crystal & symmetry & case & theory & EA [eV] \\
\hline
monoclinic C12H22CaO14 (calcium gluconate) & C2 & (001) facet, outermost layer H, subsurface O, from the bulk band edges & HSE06 hybrid DFT & 0.33 \\
Ba3SrMo4O16 & P1 & (001) surface, ending in Ba over O and O, from the bulk band edges & HSE06 hybrid DFT & 1.06 \\
NiMnSe2 & P-3m1 & (10-11) surface, ending in half a plane of Ni over Se, from the bulk band edges & HSE06 hybrid DFT & 4.33 \\
monoclinic CoC2O4·2H2O (001) & C2/c & outermost layer 2 O, subsurface CH2, pattern: 1 of 2 that end so, from the bulk band edges & HSE06 hybrid DFT & 4.22 \\